1. gaseous BMe2(CH2tBu), name: dimethyl(neopentyl)borane: ωB97M-V without VV10//ωB97X-D3(BJ) electric dipole moment 0.13 D
2. gaseous TiCl3: PBE0-D3(BJ) molecular dipole moment 0.00 D, ε_HOMO -7.67 eV, calculated HOMO–LUMO gap 4.49 eV, zero-point energy (ZPE) 9.9 kJ mol⁻¹, standard molar entropy S°_m(298 K) 333 J/(mol K), ω of the strongest IR band (harmonic) 503 cm^-1
3. gaseous RuI3, name: ruthenium triiodide: ωB97M-V without VV10//ωB97X-D3(BJ) electric dipole moment 0.24 D
4. gaseous MoO2H, name: hydridodioxomolybdenum: ωB97M-V without VV10//ωB97X-D3(BJ) electric dipole moment 3.68 D
5. gaseous In(C5Me5)Me2, name: dimethyl(pentamethylcyclopentadienyl)indium: ωB97M-V without VV10//ωB97X-D3(BJ) electric dipole moment 0.86 D
6. gaseous Hf(OSiH2OSiH2(cyclo[CHCHCHCHCH]))(CH3O)3: ωB97X-D3(BJ) electric dipole moment 2.24 D
7. gaseous HOSiH2OSiH2OSiH2OH: ωB97X-D3(BJ) electric dipole moment 2.41 D
8. gaseous WCl5(SH), name: pentachloro(sulfanyl)tungsten: ωB97M-V without VV10//ωB97X-D3(BJ) electric dipole moment 1.68 D
9. an isolated pair of neutral He and Al atoms, lowest electronic state found, positive if the Al end is positive: scalar-relativistic r2SCAN dipole moment at a separation of 1.2 Å -2.46 D, dipole moment at a separation of 1.3 Å -2.35 D, dipole moment at a separation of 1.4 Å -2.19 D, dipole moment at a separation of 1.5 Å -2.01 D, dipole moment at a separation of 1.6 Å -1.81 D, dipole moment at a separation of 1.8 Å -1.40 D
10. gaseous Ti(NMe2)4(thf), thf: tetrahydrofuran: PBE0-D3(BJ) molecular dipole moment 1.35 D, ε_HOMO -5.78 eV, calculated HOMO–LUMO gap 5.35 eV, zero-point energy (ZPE) 1166.7 kJ mol⁻¹, standard molar entropy S°_m(298 K) 741 J/(mol K), ω of the strongest IR band (harmonic) 2966 cm^-1
11. an isolated pair of neutral Se and Pd atoms, lowest electronic state found, positive if the Pd end is positive: scalar-relativistic r2SCAN dipole moment at a separation of 0.8 Å -1.19 D, dipole moment at a separation of 0.9 Å 0.54 D, dipole moment at a separation of 1 Å -0.83 D, dipole moment at a separation of 1.1 Å -0.13 D, dipole moment at a separation of 1.2 Å -0.36 D, dipole moment at a separation of 1.3 Å 0.26 D
12. B–Zn pair (neutral atoms, isolated), lowest-lying state found, taken as positive with the positive pole at Zn: scalar-relativistic r2SCAN dipole moment at a separation of 0.1 Å -1.05 D, dipole moment at a separation of 0.125 Å -0.71 D, dipole moment at a separation of 0.15 Å -0.48 D, dipole moment at a separation of 0.2 Å -0.49 D, dipole moment at a separation of 0.25 Å -0.76 D, dipole moment at a separation of 0.3 Å -1.09 D
13. gaseous LaBr3: PBE0-D3(BJ) molecular dipole moment 1.43 D, ε_HOMO -8.40 eV, calculated HOMO–LUMO gap 5.70 eV, zero-point energy (ZPE) 4.6 kJ mol⁻¹, standard molar entropy S°_m(298 K) 381 J/(mol K), ω of the strongest IR band (harmonic) 239 cm^-1
14. F–I pair (neutral atoms, isolated), lowest-lying state found, taken as positive with the positive pole at I: scalar-relativistic r2SCAN dipole moment at a separation of 0.5 Å 2.76 D, dipole moment at a separation of 0.6 Å 1.26 D, dipole moment at a separation of 0.7 Å -3.71 D, dipole moment at a separation of 0.8 Å -4.44 D, dipole moment at a separation of 0.9 Å -3.59 D, dipole moment at a separation of 1 Å -3.12 D
15. gaseous FeCl2(CO), name: carbonyldichloroiron: ωB97M-V without VV10//ωB97X-D3(BJ) electric dipole moment 3.09 D
16. gaseous OF, name: oxygen monofluoride: ωB97M-V without VV10//ωB97X-D3(BJ) electric dipole moment 0.05 D
17. gaseous NO, name: nitric oxide: ωB97M-V without VV10//ωB97X-D3(BJ) electric dipole moment 0.14 D
18. gaseous Ir(CH3C(O)CHC(CH2)O)(CO)2: ωB97X-D3(BJ) electric dipole moment 4.62 D
19. gaseous V(OH)2Cl3: ωB97X-D3(BJ) electric dipole moment 0.85 D
20. gaseous GaMe2(OEt): PBE0-D3(BJ) molecular dipole moment 1.54 D, ε_HOMO -7.44 eV, calculated HOMO–LUMO gap 7.03 eV, zero-point energy (ZPE) 371.9 kJ mol⁻¹, standard molar entropy S°_m(298 K) 422 J/(mol K), ω of the strongest IR band (harmonic) 1149 cm^-1
21. gaseous Mo(OH)Cl4I: ωB97X-D3(BJ) electric dipole moment 1.80 D
22. gaseous MoHBr4: PBE0-D3(BJ) molecular dipole moment 0.28 D, ε_HOMO -7.01 eV, calculated HOMO–LUMO gap 2.79 eV, zero-point energy (ZPE) 30.2 kJ mol⁻¹, standard molar entropy S°_m(298 K) 421 J/(mol K), ω of the strongest IR band (harmonic) 296 cm^-1
23. an isolated pair of neutral Rh and Pt atoms, lowest electronic state found, positive if the Pt end is positive: scalar-relativistic r2SCAN dipole moment at a separation of 0.4 Å -0.46 D, dipole moment at a separation of 0.45 Å -0.31 D, dipole moment at a separation of 0.5 Å -2.72 D, dipole moment at a separation of 0.6 Å 1.08 D, dipole moment at a separation of 0.7 Å -1.89 D, dipole moment at a separation of 0.8 Å -1.24 D
24. gaseous IrCp(C2H4)2, name: (cyclopentadienyl)bis(ethylene)iridium: ωB97M-V without VV10//ωB97X-D3(BJ) electric dipole moment 1.67 D